Simulation summary

crystal & space group & method & remark & E$_{f}$ [eV/atom] \\
\hline
VPtNi & Imm2 & r2SCAN & doubtful: it includes the strain energy of another functional's geometry & -0.4 \\
CuAu-ordered Ga2SbAs & P-4m2 & PBE+D3(BJ) & - & -0.2 \\
BaSc$_{2}$Si$_{2}$ & P4mm & PET-OMAD-S+D3(BJ) (machine-learned potential) & - & -0.3 \\
Sr$_{2}$HfSnO$_{6}$ & P4/mmm & PBE & doubtful: it includes the strain energy of another functional's geometry & -2.7 \\
YScGaN$_{3}$ & Imm2 & PBE & - & -1.2 \\
PtMoTe$_{4}$ & P$\bar{6}$m2 & PBE & doubtful: it includes the strain energy of another functional's geometry & -0.1 \\
AgAu$_{5}$AlSn & R3m & PBE+D3(BJ) & - & -0.1 \\
NbVGa$_{6}$ & C2/m & PET-MAD-S 1.6 (machine-learned potential) & - & -0.3 \\